Q: What does r²SCAN give for Cs2LiSbBr6 (space group Fm-3m)?
A: The r²SCAN energy gap without spin-orbit interaction is 2.62 eV.

Q: What does r²SCAN give for Na2MgSnBr6 (sodium magnesium tin bromide) (space group R3)?
A: The r²SCAN energy gap without spin-orbit interaction is 3.48 eV.

Task: estimate the r²SCAN result for Li2BaNb2O7 (space group C2/m).
Answer: r²SCAN energy gap without spin-orbit interaction 2.33 eV

Task: estimate the r²SCAN result for C17H16O2 (space group P21).
Answer: r²SCAN energy gap without spin-orbit interaction 3.14 eV

Task: estimate the r²SCAN result for PbTiO3 (space group C2/m).
Answer: r²SCAN energy gap without spin-orbit interaction 2.71 eV

Task: estimate the r²SCAN result for CH5B9Br5Cs (space group P4/nmm).
Answer: r²SCAN energy gap without spin-orbit interaction 3.80 eV

Q: What does r²SCAN give for Ta6Ba3Si4O26 (space group P-62m)?
A: The r²SCAN energy gap without spin-orbit interaction is 3.63 eV.

Task: estimate the r²SCAN result for Na4HF3 (space group Pm-3m).
Answer: r²SCAN energy gap without spin-orbit interaction 6.02 eV

Q: What does r²SCAN give for InSe2O5F (space group C2221)?
A: The r²SCAN energy gap without spin-orbit interaction is 3.82 eV.

Q: What does r²SCAN give for KCrUO9N (space group P21/c)?
A: The r²SCAN energy gap without spin-orbit interaction is 2.48 eV.

Task: estimate the r²SCAN result for Ba2InO7H7 (space group C2/c).
Answer: r²SCAN energy gap without spin-orbit interaction 4.37 eV

Q: What does r²SCAN give for HgBHS (space group R3m)?
A: The r²SCAN energy gap without spin-orbit interaction is 0.09 eV.

Q: What does r²SCAN give for Y2OS2 (space group P21/c)?
A: The r²SCAN energy gap without spin-orbit interaction is 2.96 eV.

Q: What does r²SCAN give for SrBa3P2N6 (space group P-3m1)?
A: The r²SCAN energy gap without spin-orbit interaction is 0.97 eV.

Q: What does r²SCAN give for TiAc2N3H (space group Immm)?
A: The r²SCAN energy gap without spin-orbit interaction is 0.25 eV.

Task: estimate the r²SCAN result for W(BO3)2 (space group C2/m).
Answer: r²SCAN energy gap without spin-orbit interaction 1.94 eV